- zircon-type ZrSiO4: PBE0 isotropic shear modulus 108 GPa, polycrystalline elastic modulus E 279 GPa, ν (polycrystalline) 0.297, C11 418 GPa, C12 66.7 GPa, C13 157 GPa [measured: shear modulus = 109 GPa (zircon, single crystal, 298 K, isotropic average, nonmetamict), Young's modulus = 195 GPa (zircon, 298 K), Poisson's ratio = 0.25 (zircon, 298 K), C11 = 423 GPa (zircon), C12 = 69.7 GPa (zircon, single crystal, 298 K, nonmetamict), C13 = 154.2 GPa (zircon, single crystal, 298 K)]
- alunite (KAl3S2O14H6): HSE06+D3 computed lowest direct bandgap 8.45 eV